formula  case  theory  remark  0/-1 trap level above the GaN valence band edge [eV]
N vacancy with 2 F atoms added near the interface between SiO₂ and GaN(1-100)  z = 0.5 Å into GaN, with z = 0 at interface 1  TASK  one site in one model; a metastable level in HSE06; its depth differs with its charge; the same calculation in HSE06 missed its lab check  2.00